We ran r2SCAN on AlCu₅Pd₂ in Pbam and found that its density of states at the Fermi energy is 0.24 per eV per atom.
We ran r2SCAN on CuPt₅Ni₆ in Immm and found that its normalized volume derivative of the magnetic moment, (V/M)(dM/dV) is 1.13 and its bulk modulus (K) is 224 GPa.
When V₂FeO₆ in C2/m is calculated with r2SCAN+U shifted to the HSE06 gap, the theoretical energy difference ΔE (absorption onset minus band gap) is 0.19 eV, the photon energy at which the direct absorption coefficient reaches 10 μm⁻¹ is 3.45 eV, the direct optical absorption coefficient α at λ = 589 nm is 0.73 per μm and the maximum theoretical PV efficiency for a 0.5-micrometer-thick absorber (direct absorption only) is 16.8 %.
When MnTl₃K₃Br₈ in R-3m is calculated with r2SCAN+U+rVV10, the 3p orbital population per K atom (occupied states) is 6.0, the centroid of the occupied K 3p PDOS (E_VBM = 0) is -12.36 eV, the 6s orbital population per Tl atom (occupied states) is 2.0, the centroid of the occupied Tl 6s PDOS (E_VBM = 0) is -3.43 eV, the 6p orbital population per Tl atom (occupied states) is 0.8 and the 3d orbital population per Mn atom (occupied states) is 5.2.
When YZrNi4Ga2 in P-6m2 is calculated with r2SCAN, the mean atomic volume is 15.2 Å³/atom.
When Pd₃Sc₂Ge₂ in C2/m is calculated with r2SCAN, the mean atomic volume is 17.0 Å³/atom.
When RbIn(PO4)(OH) in P43212 is calculated with r2SCAN, the energy above the hull (EAH) is 0.0 meV per atom, the cohesive energy of the solid is 4.68 eV atom⁻¹ and the ρ is 4.16 g/cm³. Experimentally, RbIn(PO4)(OH) (tetragonal) has a density of 4.2 g/cm³ (calculated from X-ray cell).
When Ca5MgGa2 in I4/mcm is calculated with r2SCAN, the Drude plasma frequency is 2.66 eV, the root mean square (RMS) electron velocity on the Fermi surface is 2.91 ×10⁵ m/s, the electrical resistivity times electron MFP is 22.1 ×10⁻¹⁶ Ω m², the minimum plasma frequency is 2.56 eV, the maximum plasma frequency is 2.85 eV and the electrical resistivity times electron mean free path (ρ·λ) for transport along the best axis is 20.4 ×10⁻¹⁶ Ω m².
We ran r2SCAN+U on FeMg₇Si₄O₁₆ in P-1 and found that its mean Bader effective charge Q_B of Mg is 1.77 e, its mean Bader effective charge Q_B of Fe is 1.46 e, its mean Bader effective charge Q_B of Si is 3.30 e and its mean Bader effective charge Q_B of O is -1.69 e.
We ran r2SCAN on PbZrF6 in Cmme and found that its 6s orbital population per Pb atom (occupied states) is 1.9, its centroid of the occupied Pb 6s PDOS (E_VBM = 0) is -3.90 eV, its 6p orbital population per Pb atom (occupied states) is 0.6, its centroid of the occupied Pb 6p PDOS (E_VBM = 0) is -3.44 eV, its 4d orbital population per Zr atom (occupied states) is 1.5 and its centroid of the occupied Zr 4d PDOS (E_VBM = 0) is -3.69 eV.
When MgLu₂S₄ in Fd-3m is calculated with r2SCAN, the splitting of the top two valence bands is 0.00 eV.
When Sr2Ca2Au3 in R-3m is calculated with r2SCAN, the average interband contribution to Im(ε) in the 800–2500 nm range is 37.
We ran r2SCAN on AlRh₃ in P6₃/mmc and found that its ρλ along the worst axis is 13.7 ×10⁻¹⁶ Ω m².
We ran r2SCAN+U on CaFe2SnO6 in R3 and found that its energy above the hull (EAH) is 44 meV per atom, its ρ is 5.29 g/cm³ and its ΔE_f with SOC is -2.099 eV atom⁻¹.
We ran r2SCAN on GaNi₄Ge₃ in Cm and found that its ρλ along the worst axis is 17.5 ×10⁻¹⁶ Ω m².
When AuCuSr₆ in P-31c is calculated with r2SCAN, the average Bader volume of Sr is 37.8 Å3, the average Bader volume of Cu is 65.7 Å3 and the average Bader volume of Au is 68.4 Å3.
We ran r2SCAN on IrHf₆Sb₂ in P-62m and found that its shear modulus is 72.9 GPa, its elastic modulus is 186 GPa, its transverse contraction ratio is 0.27, its ρ is 13.2 g/cm³, its bulk modulus (K) is 137 GPa and its universal elastic anisotropy index is 0.18.
When MgSrSb₂ in Pnma is calculated with HSE06, the theoretical SOC-corrected band gap is 0.20 eV.
We ran r2SCAN on Zr₅Si₂Bi₂ in Cmce and found that its ρλ along the worst axis is 45.6 ×10⁻¹⁶ Ω m².
When Co₉Hf₂La in R-3m is calculated with r2SCAN, the size of the Hf NMR quadrupolar coupling C_Q is 612 MHz and the highest nuclear quadrupole resonance frequency of hafnium is 131 MHz.
When NbN in P-62m is calculated with r2SCAN, the ε_2 at 0.5 eV excluding the intraband (Drude) term is 0.07, the ε_2 at 0.75 eV excluding the intraband (Drude) term is 4.8, the ε_2 at 1 eV excluding the intraband (Drude) term is 28, the ε_2 at 1.25 eV excluding the intraband (Drude) term is 25, the ε_2 at 1.5 eV excluding the intraband (Drude) term is 17 and the ε_2 at 2 eV excluding the intraband (Drude) term is 14.
We ran r2SCAN on La8Co3Rh2 in C2/m and found that its ρλ along the worst axis is 30.1 ×10⁻¹⁶ Ω m².
When TaCr3Ga2C2 in P3m1 is calculated with r2SCAN, the total spin moment M_spin with spin–orbit coupling (SOC) is 1.49 μB per formula unit.
We ran r2SCAN on InAc₃O₆ in Cmc2₁ and found that its indium electric field gradient (V_zz) is -8.44 ×10²¹ V/m², its EFG asymmetry parameter η at the In site is 0.53, its size of the In NMR quadrupolar coupling C_Q is 157 MHz and its highest nuclear quadrupole resonance frequency of indium is 25.6 MHz.
We ran r2SCAN on AlAgSr in Pnma and found that its mean Bader effective charge Q_B of Sr is 1.31 e, its mean Bader effective charge Q_B of Ag is -1.46 e and its mean Bader effective charge Q_B of Al is 0.15 e.
We ran r2SCAN+rVV10 on C₁₄H₆CaCuN₂O₈ in P2₁/c and found that its density of states effective mass for electrons is 11 m₀, its N_c at 300 K is 9.3e+20 cm⁻³, its energy separation to the next conduction band of the same spin is 0.00 eV, its energy separation to the opposite-spin conduction band minimum is 0.29 eV, its hole effective mass m_p* is 21 m₀ and its m_h* (DOS) is 11 m₀.
We ran r2SCAN+rVV10 on AlBa₂SbTe₅ in Pnma and found that its electron effective mass along b is 0.41 m₀, its c-axis electron effective mass is 0.53 m₀ and its conduction-band effective mass along a is 0.62 m₀.
We ran r2SCAN+rVV10 on As₂SeS₂ in P2₁/c and found that its stiffness matrix element C44 is 27.5 GPa, its stiffness matrix element C55 is 21.0 GPa, its stiffness matrix element C66 is 12.7 GPa, its stiffness matrix element C15 is -6.8 GPa, its stiffness matrix element C25 is -5.0 GPa and its stiffness matrix element C35 is -5.4 GPa.
When Ru₅Ti₄Ge in P4/mmm is calculated with r2SCAN, the d_NN(Ru–Ge) is 2.61 Å and the d_NN(Ti–Ru) is 2.65 Å.
When Au₂RuLa₆O in P2₁/c is calculated with r2SCAN, the mean atomic volume is 27.8 Å³/atom.
We ran r2SCAN on VLa₂N₃ in Immm and found that its magnetization M is 0.00 μB/atom.
When Al₂Pt₅Mg in I4/mmm is calculated with r2SCAN, the mean atomic volume is 14.8 Å³/atom.